Computed values

Task: estimate the MS2 result for willemite-II silicon nitride.
Answer: energy relative to the P63/m structure 92.53 meV/atom

Task: estimate the DFT-PBEsol result for β-tin(IV) nitride (P6<sub>3</sub>/m) (P63 starting geometry).
Answer: energy relative to the P63/m structure 0.00 meV/atom

Task: estimate the DFT-PBEsol result for beta-germanium(IV) nitride (P6<sub>3</sub>/m) (P63 starting geometry) (remark: doubtful: it includes the strain energy of another functional's geometry).
Answer: energy relative to the P63/m structure 0.03 meV/atom